We ran r²SCAN+rVV10 on RbLaUS4 (space group Imma, #74) and found that its effective mass of electrons is 5.30 m_e.

When Heusler Ni2TiIn is calculated with r²SCAN, the stiffness matrix element C11 is 203 GPa, the stiffness matrix element C12 is 144 GPa and the stiffness matrix element C44 is 74.1 GPa.

When Ca2CuP2 (space group C2/m, #12) is calculated with r²SCAN, the stiffness matrix element C46 is -8.1 GPa.

We ran r²SCAN on PtAuTeO6 (space group C2/c, #15) and found that its effective mass of electrons is 1.70 m_e.

We ran r²SCAN+rVV10 on SrBi2Sb (space group P4/mmm, #123) and found that its average atomic basin volume of strontium from Bader analysis is 19.4 Å^3, its average atomic basin volume of bismuth from Bader analysis is 34.0 Å^3 and its average atomic basin volume of antimony from Bader analysis is 35.3 Å^3.

When LuPtSi (space group Pnma, #62) is calculated with r²SCAN, the volume per atom is 18 Å³/atom.

We ran r²SCAN on YPdPt2 (space group P4/mmm, #123) and found that its volume per atom is 17 Å³/atom.

When Mn5Pd6Ga (space group Immm, #71) is calculated with r²SCAN, the average atomic basin volume of manganese from Bader analysis is 11.4 Å^3, the average atomic basin volume of palladium from Bader analysis is 17.8 Å^3 and the average atomic basin volume of gallium from Bader analysis is 12.7 Å^3.